Within r2SCAN meta-GGA, KOsF8 (P4/nmm) is found to have a 3p orbital population per K atom (occupied states) of 6.0, a potassium 3p band centre (filled states only, valence band top at zero) of -10.03 eV, a 5d orbital population per Os atom (occupied states) of 4.4, an osmium 5d band centre (filled states only, valence band top at zero) of -6.26 eV, a 2p orbital population per F atom (occupied states) of 5.4 and a fluorine 2p band centre (filled states only, valence band top at zero) of -2.89 eV.
Within r2SCAN meta-GGA, rhombohedral nickel gold arsenide (NiAu3As8) (R-3) is found to have a 4p orbital population per As atom (occupied states) of 3.4 and a mean energy of the filled arsenic 4p states measured from the Fermi level of -3.84 eV.
tetragonal copper gold indium selenide (CuAuIn2Se4) (I-42m) was studied in r2SCAN+rVV10, where its 3d orbital population per Cu atom (occupied states) equals 9.8, its mean energy of the filled copper 3d states measured from the Fermi level equals -1.96 eV, its 5d orbital population per Au atom (occupied states) equals 9.7, its mean energy of the filled gold 5d states measured from the Fermi level equals -3.46 eV, its 5s orbital population per In atom (occupied states) equals 1.1 and its mean energy of the filled indium 5s states measured from the Fermi level equals -6.65 eV.
Within r2SCAN meta-GGA, Zr4ZnAs (P4/mcc) is found to have a 4d orbital population per Zr atom (occupied states) of 3.2, a mean energy of the filled zirconium 4d states measured from the Fermi level of -1.39 eV, a 3d orbital population per Zn atom (occupied states) of 9.9, a mean energy of the filled zinc 3d states measured from the Fermi level of -7.04 eV, a 4s orbital population per As atom (occupied states) of 1.5 and a mean energy of the filled arsenic 4s states measured from the Fermi level of -11.93 eV.
Within r2SCAN+rVV10, monoclinic La4P2SeBr (P2/m) is found to have a 5d orbital population per La atom (occupied states) of 2.1, a mean energy of the filled lanthanum 5d states measured from the Fermi level of -2.88 eV, a 4f orbital population per La atom (occupied states) of 0.2, a mean energy of the filled lanthanum 4f states measured from the Fermi level of -2.33 eV, a 3p orbital population per P atom (occupied states) of 3.7 and a mean energy of the filled phosphorus 3p states measured from the Fermi level of -2.82 eV.
Within r2SCAN meta-GGA, PdTi2S4 (Fd-3m) is found to have a 4d orbital population per Pd atom (occupied states) of 9.1, a mean energy of the filled palladium 4d states measured from the Fermi level of -2.45 eV, a 3d orbital population per Ti atom (occupied states) of 2.6, a mean energy of the filled titanium 3d states measured from the Fermi level of -3.20 eV, a 3p orbital population per S atom (occupied states) of 4.6 and a mean energy of the filled sulfur 3p states measured from the Fermi level of -4.04 eV.
hexagonal Ta-Co-Ga compound Ta6CoGa2 (P-62m) was studied in r2SCAN meta-GGA, where its 4p orbital population per Ga atom (occupied states) equals 2.5 and its mean energy of the filled gallium 4p states measured from the Fermi level equals -3.05 eV.
cubic Tm-Zn compound Tm6Zn23 (Fm-3m) was studied in r2SCAN meta-GGA, where its 5d orbital population per Tm atom (occupied states) equals 2.8, its mean energy of the filled thulium 5d states measured from the Fermi level equals -2.13 eV, its 3d orbital population per Zn atom (occupied states) equals 10 and its mean energy of the filled zinc 3d states measured from the Fermi level equals -7.72 eV.
Within r2SCAN+rVV10, monoclinic Sb4O5F2 (P2_1/c) is found to have a 5s orbital population per Sb atom (occupied states) of 1.5, an antimony 5s band centre (filled states only, valence band top at zero) of -6.37 eV, a 5p orbital population per Sb atom (occupied states) of 1.5, an antimony 5p band centre (filled states only, valence band top at zero) of -4.03 eV, a 2p orbital population per O atom (occupied states) of 5.0 and an oxygen 2p band centre (filled states only, valence band top at zero) of -3.73 eV.
rhombohedral ordered W1.5Mo1.5Al (R32) was studied in r2SCAN meta-GGA, where its 5d orbital population per W atom (occupied states) equals 5.0, its mean energy of the filled tungsten 5d states measured from the Fermi level equals -2.87 eV, its 4d orbital population per Mo atom (occupied states) equals 5.3, its mean energy of the filled molybdenum 4d states measured from the Fermi level equals -2.80 eV, its 3p orbital population per Al atom (occupied states) equals 2.3 and its mean energy of the filled aluminum 3p states measured from the Fermi level equals -3.54 eV.
cubic ordered Ga0.25Al0.75Sb (P-43m) was studied in r2SCAN+rVV10, where its 5p orbital population per Sb atom (occupied states) equals 3.6 and its antimony 5p band centre (filled states only, valence band top at zero) equals -2.66 eV.
Within r2SCAN meta-GGA, monoclinic La-Pd-Zn compound LaPd9Zn3 (C2/m) is found to have a 5d orbital population per La atom (occupied states) of 2.0, a mean energy of the filled lanthanum 5d states measured from the Fermi level of -2.85 eV, a 4f orbital population per La atom (occupied states) of 0.2, a mean energy of the filled lanthanum 4f states measured from the Fermi level of -2.14 eV, a 4d orbital population per Pd atom (occupied states) of 9.4 and a mean energy of the filled palladium 4d states measured from the Fermi level of -2.60 eV.
MoZn (I4/mmm) was studied in r2SCAN meta-GGA, where its 4d orbital population per Mo atom (occupied states) equals 5.5, its mean energy of the filled molybdenum 4d states measured from the Fermi level equals -2.37 eV, its 3d orbital population per Zn atom (occupied states) equals 9.9 and its mean energy of the filled zinc 3d states measured from the Fermi level equals -7.58 eV.
Within r2SCAN meta-GGA, tetragonal yttrium iridium copper carbide (Y2IrCuC) (P4/mmm) is found to have a 4d orbital population per Y atom (occupied states) of 2.1, a mean energy of the filled yttrium 4d states measured from the Fermi level of -2.56 eV, a 5d orbital population per Ir atom (occupied states) of 7.5, a mean energy of the filled iridium 5d states measured from the Fermi level of -3.40 eV, a 3d orbital population per Cu atom (occupied states) of 9.8 and a mean energy of the filled copper 3d states measured from the Fermi level of -2.72 eV.
Within r2SCAN meta-GGA, orthorhombic hafnium palladium antimonide (Hf3PdSb7) (Pnma) is found to have a 5p orbital population per Sb atom (occupied states) of 3.4 and a mean energy of the filled antimony 5p states measured from the Fermi level of -3.30 eV.
triclinic C18H17NO (P-1) was studied in r2SCAN+rVV10, where its 2p orbital population per C atom (occupied states) equals 2.8, its carbon 2p band centre (filled states only, valence band top at zero) equals -4.67 eV, its 1s orbital population per H atom (occupied states) equals 0.7, its hydrogen 1s band centre (filled states only, valence band top at zero) equals -5.48 eV, its 2p orbital population per O atom (occupied states) equals 4.6 and its oxygen 2p band centre (filled states only, valence band top at zero) equals -2.99 eV.
Within r2SCAN meta-GGA, TbH2 (Fm-3m) is found to have a 5d orbital population per Tb atom (occupied states) of 2.1, a mean energy of the filled terbium 5d states measured from the Fermi level of -3.14 eV, a 1s orbital population per H atom (occupied states) of 1.2 and a mean energy of the filled hydrogen 1s states measured from the Fermi level of -4.96 eV.
Within r2SCAN+rVV10, monoclinic Ba-Sc-Bi compound Ba3Sc2Bi4 (C2/m) is found to have a 6p orbital population per Bi atom (occupied states) of 4.5 and a mean energy of the filled bismuth 6p states measured from the Fermi level of -2.09 eV.
CsMoHP2O9 (P21/c) was studied in r2SCAN meta-GGA, where its 3p orbital population per P atom (occupied states) equals 1.1, its phosphorus 3p band centre (filled states only, valence band top at zero) equals -5.19 eV, its 2p orbital population per O atom (occupied states) equals 4.9 and its oxygen 2p band centre (filled states only, valence band top at zero) equals -2.54 eV.
Within r2SCAN meta-GGA, orthorhombic LaWMoSi2C (Pmmm) is found to have a 4d orbital population per Mo atom (occupied states) of 5.3, a mean energy of the filled molybdenum 4d states measured from the Fermi level of -3.07 eV, a 3p orbital population per Si atom (occupied states) of 2.8, a mean energy of the filled silicon 3p states measured from the Fermi level of -3.58 eV, a 2p orbital population per C atom (occupied states) of 3.2 and a mean energy of the filled carbon 2p states measured from the Fermi level of -4.39 eV.
tetragonal Nb-Pd-Pt compound NbPd4Pt4 (I4/mmm) was studied in r2SCAN meta-GGA, where its 4d orbital population per Nb atom (occupied states) equals 3.9, its mean energy of the filled niobium 4d states measured from the Fermi level equals -3.68 eV, its 4d orbital population per Pd atom (occupied states) equals 9.2, its mean energy of the filled palladium 4d states measured from the Fermi level equals -2.90 eV, its 5d orbital population per Pt atom (occupied states) equals 8.9 and its mean energy of the filled platinum 5d states measured from the Fermi level equals -3.37 eV.
orthorhombic Sr-Ca-Zn compound Sr5Ca2Zn (Pbam) was studied in r2SCAN meta-GGA, where its 3d orbital population per Zn atom (occupied states) equals 10 and its mean energy of the filled zinc 3d states measured from the Fermi level equals -7.09 eV.
Y3Rh2Ga3 (Cmcm) was studied in r2SCAN meta-GGA, where its 4d orbital population per Y atom (occupied states) equals 1.9, its mean energy of the filled yttrium 4d states measured from the Fermi level equals -2.06 eV, its 4d orbital population per Rh atom (occupied states) equals 8.4, its mean energy of the filled rhodium 4d states measured from the Fermi level equals -2.43 eV, its 4s orbital population per Ga atom (occupied states) equals 1.2 and its mean energy of the filled gallium 4s states measured from the Fermi level equals -6.58 eV.
orthorhombic barium platinum silicide (BaPt2Si) (Pnma) was studied in r2SCAN meta-GGA, where its 5p orbital population per Ba atom (occupied states) equals 6.0, its mean energy of the filled barium 5p states measured from the Fermi level equals -13.55 eV, its 5d orbital population per Pt atom (occupied states) equals 9.2, its mean energy of the filled platinum 5d states measured from the Fermi level equals -3.46 eV, its 3p orbital population per Si atom (occupied states) equals 3.0 and its mean energy of the filled silicon 3p states measured from the Fermi level equals -4.29 eV.
Within r2SCAN+rVV10, orthorhombic mercury antimonide (HgSb2) (Cmcm) is found to have a 5d orbital population per Hg atom (occupied states) of 9.9, a mean energy of the filled mercury 5d states measured from the Fermi level of -7.37 eV, a 5s orbital population per Sb atom (occupied states) of 1.8, a mean energy of the filled antimony 5s states measured from the Fermi level of -9.45 eV, a 5p orbital population per Sb atom (occupied states) of 3.4 and a mean energy of the filled antimony 5p states measured from the Fermi level of -3.37 eV.
Within r2SCAN meta-GGA, Na2HF (R-3m) is found to have a 1s orbital population per H atom (occupied states) of 1.6, a hydrogen 1s band centre (filled states only, valence band top at zero) of -0.70 eV, a 2p orbital population per F atom (occupied states) of 5.8 and a fluorine 2p band centre (filled states only, valence band top at zero) of -3.76 eV.
Within r2SCAN meta-GGA, orthorhombic Ti-Mn-Pt compound Ti4MnPt5 (Pmmm) is found to have a 3d orbital population per Ti atom (occupied states) of 2.9, a mean energy of the filled titanium 3d states measured from the Fermi level of -2.24 eV, a 3d orbital population per Mn atom (occupied states) of 5.5, a mean energy of the filled manganese 3d states measured from the Fermi level of -3.05 eV, a 5d orbital population per Pt atom (occupied states) of 8.9 and a mean energy of the filled platinum 5d states measured from the Fermi level of -4.15 eV.
tetragonal Ti-Pt-Zn-Ga compound TiPt4Zn2Ga (P4/mmm) was studied in r2SCAN meta-GGA, where its 3d orbital population per Ti atom (occupied states) equals 2.8, its mean energy of the filled titanium 3d states measured from the Fermi level equals -2.95 eV, its 5d orbital population per Pt atom (occupied states) equals 9.1, its mean energy of the filled platinum 5d states measured from the Fermi level equals -3.92 eV, its 3d orbital population per Zn atom (occupied states) equals 10 and its mean energy of the filled zinc 3d states measured from the Fermi level equals -7.74 eV.
trigonal AgSbTeO6 (P-31c) was studied in r2SCAN meta-GGA, where its 4d orbital population per Ag atom (occupied states) equals 9.9, its silver 4d band centre (filled states only, valence band top at zero) equals -1.01 eV, its 5s orbital population per Sb atom (occupied states) equals 0.7, its antimony 5s band centre (filled states only, valence band top at zero) equals -9.48 eV, its 5p orbital population per Sb atom (occupied states) equals 1.1 and its antimony 5p band centre (filled states only, valence band top at zero) equals -6.04 eV.
Within r2SCAN meta-GGA, monoclinic rubidium terbium holmium oxide (Rb3TbHo2O6) (C2/m) is found to have a 4p orbital population per Rb atom (occupied states) of 5.9, a rubidium 4p band centre (filled states only, valence band top at zero) of -9.99 eV, a 5d orbital population per Tb atom (occupied states) of 1.3, a terbium 5d band centre (filled states only, valence band top at zero) of -1.62 eV, a 5d orbital population per Ho atom (occupied states) of 1.3 and a holmium 5d band centre (filled states only, valence band top at zero) of -1.61 eV.
Within r2SCAN meta-GGA, Na4Rh3VS8 (R-3m) is found to have a 4d orbital population per Rh atom (occupied states) of 7.8, a rhodium 4d band centre (filled states only, valence band top at zero) of -2.48 eV, a 3d orbital population per V atom (occupied states) of 3.6, a vanadium 3d band centre (filled states only, valence band top at zero) of -1.67 eV, a 3p orbital population per S atom (occupied states) of 4.7 and a sulfur 3p band centre (filled states only, valence band top at zero) of -3.26 eV.
tetragonal lead cadmium fluoride (PbCdF4) (P4/mmm) was studied in r2SCAN meta-GGA, where its 6s orbital population per Pb atom (occupied states) equals 1.9, its lead 6s band centre (filled states only, valence band top at zero) equals -4.33 eV, its 6p orbital population per Pb atom (occupied states) equals 0.7, its lead 6p band centre (filled states only, valence band top at zero) equals -3.45 eV, its 4d orbital population per Cd atom (occupied states) equals 10 and its cadmium 4d band centre (filled states only, valence band top at zero) equals -6.13 eV.